First-principles data

α-cristobalite SiO2(101) slab terminated with F at an areal density of 4.9 nm⁻², etch step (*O)SiF3 + ClF3(g) → *OClF2 + SiF4(g) (ClF3 breaking the last Si-O back bond; once the site has reacted with 2 HF), 1.63 nm² cell
functional: HSE06-D3(BJ)//r2SCAN+rVV10 with a CCSD(T) cluster correction
remark: r2SCAN+rVV10 missed its lab check on barriers; a higher saddle may lie on the way; a lower path may exist; other bonds change too; the saddle may be that of another motion
E(TS) − E(adsorbed reactants): 1.21 eV
TS energy relative to isolated reactants: 0.82 eV
energy barrier for the back reaction from the adsorbed product complex: 1.19 eV
ΔE_overall (maximum of later-state minus earlier-state energy, incl. desorption): 1.21 eV

unpassivated Pt(111) surface, reaction NH3 → NH2* + H* (dissociative adsorption), 1.07 nm² cell
functional: rev-vdW-DF2//r2SCAN+rVV10
remark: r2SCAN+rVV10 missed its lab check on barriers; its electronic state is in doubt
surface reaction barrier from the adsorbed reactant, E_act: 1.36 eV
ETS relative to separated reactants: 0.22 eV
reverse activation barrier Ea(rev): 0.13 eV

Ge(100)-(2×1), with one OH and one H on each dimer, and every OH on the same side of the row, etch step (*Ge)2(*GeH)Ge(OH) + H2O(g) → (*Ge)(*GeH)Ge(OH)2 + *GeH (H2O breaking the Ge-Ge back bond), at the Ge that starts bonded to O at 1.80, Ge at 2.44, Ge at 2.45 and Ge at 2.52 Å, whose 2.45 Å bond breaks, 1.28 nm² cell
functional: rev-vdW-DF2//r2SCAN+rVV10
remark: r2SCAN+rVV10 missed its lab check on barriers
E(TS) − E(adsorbed reactants): 1.60 eV
TS energy relative to isolated reactants: 0.90 eV
backward barrier: 0.70 eV

hydroxylated anatase-phase TiO2 (001), terminal OH site density 4.7 per nm², reaction O-H* + Ti(C5Me5)(OMe)3 → O-Ti(C5Me5)(OMe)2* + MeOH (first ligand exchange), 1.28 nm² cell
functional: rev-vdW-DF2//r2SCAN+rVV10
remark: r2SCAN+rVV10 missed its lab check on barriers; a lower path may exist
surface reaction barrier from the adsorbed reactant, E_act: 0.51 eV
ETS relative to separated reactants: -0.72 eV
reverse barrier height with respect to the products in their adsorbed state: 0.13 eV
ΔE‡_overall, largest rise from any state to a subsequent one, desorption step included: 0.85 eV

otherwise clean silicon(001) with the 2×1 reconstruction, reaction AlCl2* → AlCl* + Cl* (decomposition of an adsorbed fragment; the group's Cl moves to a surface Si atom that is three or more bonds from its site) at neighbouring atoms of two dimers in one row (Si-AlCl2 and Si-Cl), 2.36 nm² cell
functional: r2SCAN+rVV10
remark: this method missed its lab check on barriers; a higher saddle may lie on the way; the surface rearranged as it relaxed
Ea: 0.12 eV
reverse activation barrier Ea,r: 0.08 eV
overall kinetic barrier (largest E_later − E_earlier over all pairs of states): 0.40 eV

otherwise hydrogen-terminated Ge(001) 2x1 surface, reaction F* + H* → HF(g) (recombinative desorption) at facing atoms of two dimer rows (Ge-F and Sn-H), 2.56 nm² cell
functional: rev-vdW-DF2//r2SCAN+rVV10
remark: r2SCAN+rVV10 missed its lab check on barriers; a state with two lone dangling bonds may have a lower, spin-polarized form
activation energy Ea: 1.47 eV
reverse barrier height with respect to the products in their adsorbed state: 0.44 eV
ΔE‡_overall, largest rise from any state to a subsequent one, desorption step included: 1.54 eV

(100) surface of Si0.5Ge0.5 in the 2×1 reconstruction with one H at each end of every dimer, etch step (*Ge)2(*GeH)Si(OH) + H2O(g) → (*Ge)2Si(OH)2 + *GeH2 (H2O breaking the Si-Ge dimer bond), at the Si that starts bonded to O at 1.66, Ge at 2.39, Ge at 2.39 and Ge at 2.46 Å, whose 2.46 Å bond breaks, 1.22 nm² cell
functional: rev-vdW-DF2//r2SCAN+rVV10
remark: r2SCAN+rVV10 missed its lab check on barriers; one random arrangement of the alloy
E(TS) − E(adsorbed reactants): 1.19 eV

beta-Si3N4 (0001) surface, 6.0 NH2/nm² + 6.0 NH/nm², reaction N-SiH2(NEt2)* + NH2 → N-SiH2(NH2)* + NEt2 (ligand's substitution by a radical; following N-H* + SiH2(NEt2)2 → N-SiH2(NEt2)* + HNEt2; the grafted Si is bonded to one NH of the surface), 1.50 nm² cell
functional: rev-vdW-DF2//r2SCAN+rVV10
remark: not checked against measurements
Ea (relative to the path's starting point): 0.15 eV
ETS relative to separated reactants: -0.17 eV
reverse barrier height with respect to the products in their adsorbed state: 0.67 eV
ΔE‡_overall, largest rise from any state to a subsequent one, desorption step included: 0.23 eV

β-ZrF4(100), ligand transfer F* + SiCl4 → Cl* + SiFCl3, which hands Cl to a top Zr atom (originally bonded to 6 F; already with 2 Cl in place of as many F), 1.54 nm² cell
functional: HSE06-D3(BJ)//r2SCAN+rVV10
remark: r2SCAN+rVV10 missed its lab check on barriers
forward activation barrier starting from the adsorbed reactant: 1.68 eV
transition state energy with respect to the separated reactants: 1.06 eV
energy barrier of the back reaction from the adsorbed products: 0.84 eV

amorphous La2Si2O7, reaction Si-O + H2S → Si-SH + H-O of one molecule with one Si-O bond, at one 1.66 Å bond picked as typical, with the attacked Si bonded to 4 O, and the leaving O to 2 Si at an angle of 118° to the bond
functional: r2SCAN on r2SCAN+rVV10 geometries
remark: barely checked against measurements; a learned potential made the glass; other bonds change too; probably about 0.2 eV too low, to judge by coupled cluster on molecules; the search is unsure in glasses with a metal; the highest of 2 saddles; includes the molecule's move from another atom, where it may react more easily; a higher saddle may lie on the way
barrier height from the molecule's lowest-energy configuration adjacent to the bond: 1.04 eV

clean InP(111)A-2×2, reaction PH2C(CH3)3(g) → PHC(CH3)3* + H* (dissociative adsorption; PHC(CH3)3 goes to the In atom and H to the P atom) at two bonded surface atoms (bare In and bare P), 1.80 nm² cell
functional: RPBE//r2SCAN+rVV10
remark: r2SCAN+rVV10 missed its lab check on barriers
surface reaction barrier from the adsorbed reactant, E_act: 1.08 eV
ETS relative to separated reactants: 1.00 eV
reverse activation barrier Ea(rev): 0.98 eV

bare Cu(110), reaction H2O → OH* + H* (dissociative adsorption), 1.08 nm² cell
functional: rev-vdW-DF2//r2SCAN+rVV10
remark: r2SCAN+rVV10 missed its lab check on barriers
surface reaction barrier from the adsorbed reactant, E_act: 0.77 eV
ETS relative to separated reactants: 0.31 eV
reverse activation barrier Ea(rev): 0.79 eV

(100) surface of LiF, ligand transfer F* + SiCl2(CH3)2 → Cl* + SiFCl(CH3)2, which hands Cl to a top Li atom (originally bonded to 5 F), 1.18 nm² cell
functional: rev-vdW-DF2//r2SCAN+rVV10
remark: r2SCAN+rVV10 missed its lab check on barriers; a lower path may exist
forward activation barrier starting from the adsorbed reactant: 0.91 eV
transition state energy with respect to the separated reactants: 0.60 eV
reverse activation energy from an intermediate: 0.24 eV

clean GaAs(001)-c(4×4)β, reaction AsH2C(CH3)3(g) → AsHC(CH3)3* + H* (dissociative adsorption) at the two atoms of one dimer (bare As and bare As), the dimer is the middle one of its block, 1.28 nm² cell
functional: HSE06-D3(BJ)//r2SCAN+rVV10
remark: r2SCAN+rVV10 missed its lab check on barriers
surface reaction barrier from the adsorbed reactant, E_act: 1.77 eV
ETS relative to separated reactants: 1.05 eV
overall kinetic barrier (largest cumulative energy climb between any state and a later one): 1.77 eV

bare (0001)-oriented α-Al2O3 surface, etch step Br2(g) → Br (on 1 Al) + Br (on 1 O), with the surface's O-Al formed (Br2 breaking its Br-Br bond), 1.37 nm² cell
functional: RPBE//r2SCAN+rVV10
remark: not checked against measurements
E(TS) − E(adsorbed reactants): 0.62 eV
TS energy relative to isolated reactants: 0.34 eV
reverse barrier (from the adsorbed state): 0.47 eV

unpassivated Ta(110) surface, reaction OMe* + H* → MeOH (ligand's removal by adsorbed hydrogen; following MeOH → OMe* + H*), 1.23 nm² cell
functional: r2SCAN+rVV10
remark: not checked against measurements
activation energy Ea: 2.70 eV
reverse barrier height with respect to the products in their adsorbed state: 0.04 eV
ΔE‡_overall, largest rise from any state to a subsequent one, desorption step included: 3.77 eV

zb-ZnS(110), bare, etch step Br2(g) → Br (on 1 S) + Br (on 2 Zn) (Br2 breaking its Br-Br bond), 1.22 nm² cell
functional: HSE06-D3(BJ)//r2SCAN+rVV10
remark: not checked against measurements; a lower path may exist
forward activation barrier starting from the adsorbed reactant: 0.31 eV
transition state energy with respect to the separated reactants: -0.54 eV
barrier height for the reverse reaction: 0.04 eV

hydroxylated β-Ga2O3(010) with 5.8 terminal and 5.8 bridging OH/nm², reaction O-SnCl3* + H2O → O-SnCl2(OH)* + HCl (co-reactant's ligand exchange; following O-H* + SnCl4 → O-SnCl3* + HCl; the grafted Sn is bonded to one O and two OH of the surface), 1.37 nm² cell
functional: ωB97M-V//r2SCAN+rVV10
remark: r2SCAN+rVV10 missed its lab check on barriers; a higher saddle may lie on the way; the barrier may be largely the molecule's release from another site; the products lie above the transition state; the saddle covers only part of the step
surface reaction barrier from the adsorbed reactant, E_act: 1.23 eV
ETS relative to separated reactants: 0.35 eV
ΔE‡_overall, largest rise from any state to a subsequent one, desorption step included: 1.51 eV

bare hexagonal La2O3(0001), etch step *LaF + HF(g) → *LaF-F + H (on 1 O) (HF splitting its H-F bond; once the site has reacted with 1 HF), 1.20 nm² cell
functional: r2SCAN+rVV10
remark: not checked against measurements; no saddle was found
ΔE‡ relative to the initial state of the path: 0.00 eV

chlorine-terminated m-HfO2(-111) with a Cl surface density of 9.2 nm⁻², ligand transfer Cl* + HBr → Br* + HCl, which hands Br to a top Hf atom (originally bonded to 4 O and 3 Cl), 1.31 nm² cell
functional: rev-vdW-DF2//r2SCAN+rVV10
remark: r2SCAN+rVV10 missed its lab check on barriers; a lower path may exist; includes the strain of a crowded layer
forward activation barrier starting from the adsorbed reactant: 1.42 eV
transition state energy with respect to the separated reactants: 1.22 eV
max_(i<j) (Ej − Ei) along the reaction path, including desorption: 1.42 eV